tetragonal Y₂NiIn (1 1 0) in P4/mmm, No. 123 (7.2 Å thick layer) was studied in LDA, where its vacuum work function equals 3.63 eV.

Within r2SCAN, the (11-20) surface of Ir2InO6 in P-31m (10.2 Å film) is found to have a vacuum work function of 5.78 eV.